Computed values

K2SnCl6 (Fm-3m), at 1 GPa
functional: HSEsol
theoretical band-gap energy: 3.5 eV

double perovskite ReLiBa2O6 (Fm-3m, cubic)
functional: LAK
theoretical band-gap energy: 2.2 eV

rock-salt AgCl, +0.5% biaxial strain in the (001) plane
functional: TASK
theoretical direct gap Eg,dir: 4.950 eV
lab value: unstrained AgCl (Fm-3m): smallest direct gap = 5.15 eV

LaYLu2O6 (P-3m1)
functional: LDA
remark: doubtful
hole effective mass (harmonic mean over directions): 1.242 mₑ

Pb2FeSe2Te (P3m1)
functional: PBEsol
a-axis length: 4.107 Å
lattice parameter c: 10.44 Å
ρ: 8.230 g cm⁻³
mean NN distance: 2.852 Å

Ti2PbSrO6 (P4/mmm, tetragonal), -1% biaxial strain in the (001) plane
functional: MACE-MPA-0+D3(BJ) (machine-learned potential)
mean atomic volume: 12 Å3/atom

wurtzite MgTe (P6_3mc, hexagonal)
functional: PBE
theoretical band-gap energy: 2.4 eV
lab value: band gap = 3.49 eV (β, wurtzite, direct)

Ga3InN3Sb (Pmm2, orthorhombic)
functional: r2SCAN
theoretical band-gap energy: 0.0 eV

Li5PS4Cl2 (Amm2), +1.5% uniaxial strain along [010], other dimensions held
functional: LDA
effective mass of electrons: 1.20 mₑ

C15 Ir2Sc (Fd-3m, cubic)
functional: PBE
ρ: 14.10 g cm⁻³
mean NN distance: 2.765 Å
a-axis length: 7.396 Å
mean distance d_avg of the 6 nearest atoms from the Ir site: 2.615 Å
lab value: a = 7.348 Å (C15)

PdCoFe2 (P4/mmm, tetragonal), on the lattice of Fe2CoNi
functional: revTPSS
average DOS within approximately ±0.2 eV of the Fermi level: 0.955 states/eV per atom
Fermi-surface average of vF: 2.921 10⁵ m/s
near-EF spin polarization: -75.57 %
max. atomic spin moment ms: 2.707 Bohr magnetons

ZrGeO4 (I-4m2, tetragonal)
functional: LDA
effective mass of electrons: 0.61 mₑ

GeV2O4 (I2_12_12_1, orthorhombic)
functional: PBE+U
a-axis length: 6.059 Å
cell parameter along the b axis: 8.725 Å
lattice parameter c: 12.13 Å

B2 CdCa (Pm-3m, cubic)
functional: PBEsol
enthalpy of formation: -0.4 eV atom⁻¹

TiWS3Se (P3m1, trigonal), at 3 GPa
functional: PBEsol
average DOS within approximately ±0.2 eV of the Fermi level: 0.279 states/eV per atom

Ni9Co3Eu2As7 (P-6, hexagonal)
functional: PBE+U
net spin moment: 0.0 Bohr magnetons per atom